Calculated properties

rev-vdW-DF2 predicts that atomic nitrogen on the bare IrO₂(110) surface (surface coverage 0.83 /nm²) (remark: the same calculation in r2SCAN+rVV10 missed its lab check; the thin slab distorts; at best metastable, as a reacted form is lower in r2SCAN+rVV10; a bond of the surface opens) has an energy of adsorption, negative when adsorption is favorable of -3.99 eV and an energy of adsorption from half an isolated N₂ molecule of 1.17 eV.